In5AlP6 in P3m1 was studied in mTASK, where its directionally averaged hole effective mass (harmonic mean) equals 0.307 m_0.
Within r2SCAN, Cd5SnS4Se2 in P-3m1 (on the lattice of Pb5SnS4Se2) (remark: without LO-TO splitting) is found to have a highest phonon wavenumber at q = 0 (without LO–TO splitting) of 186 1/cm.
ordered Mg0.5Hg0.5S in P-4m2 (ε_[100] = -3%, uniaxial) was studied in r2SCAN, where its E_strain equals 3.592 meV/atom and its uniaxial stress (tension positive) equals -1.563 GPa.
ordered Mg0.75Hg0.25O in Pmm2 was studied in LDA, where its DOS near E_F (about ±0.2 eV) equals 0.039 states/eV per atom.
In3GaAsSb3 in R3m was studied in r²SCAN+rVV10, where its V/N equals 31.5 Å³/atom.
ordered Ga0.6In0.4Bi in I-4m2 (biaxial ε_∥ = +2.4%, (100) plane) was studied in r²SCAN+SOC, where its DOS near E_F (about ±0.2 eV) equals 0.129 states/eV per atom.
Within r2SCAN, KHBr2 in C2/c is found to have a calculated smallest direct gap of 5.353 eV.
NbPt3 in P63/mmc (on the lattice of NbIr3) was studied in PBEsol, where its DOS near E_F (about ±0.2 eV) equals 0.656 states/eV per atom.
Within r2SCAN, tetragonal PbTiO3 in P4mm is found to have a calculated smallest direct gap of 2.922 eV.
Within PET-OMat-S (machine-learned potential), Sn3Si2C3 in Fmm2 (remark: without LO-TO splitting) is found to have a highest phonon wavenumber at q = 0 (without LO–TO splitting) of 888 1/cm.
Within PBEsol, LiTaRuPb in F-43m is found to have an effective mass of electrons of 0.49 m_0.
Within r2SCAN, Ga2Sc2AlN5 in R3m is found to have a lowest optical phonon frequency at Γ (imaginary shown as negative) of 102.7 1/cm, an average high-frequency dielectric constant of 7.882 and a mean long-wavelength refractive index of 2.807.
Pb3ZnSn2S6 in C2/m was studied in MS1 (remark: doubtful: it includes the strain energy of another functional's geometry), where its formation energy per atom equals -0.40 eV/atom.
Ca3GaO in Pm-3m was studied in PBEsol, where its DOS near E_F (about ±0.2 eV) equals 0.756 states/eV per atom, its G_Hill equals 21.01 GPa, its Young's modulus (Voigt–Reuss–Hill average) equals 55.94 GPa, its C11 equals 62.69 GPa, its C12 equals 51.57 GPa and its C44 equals 46.68 GPa.
Within MACE-MPA-0 (machine-learned potential), YAu in P63/mmc is found to have a lowest optical phonon frequency at Γ (imaginary shown as negative) of 61.46 1/cm.
HfV5 in Cmmm (on the lattice of NbV5) was studied in HSE06, where its DOS near E_F (about ±0.2 eV) equals 1.150 states/eV per atom.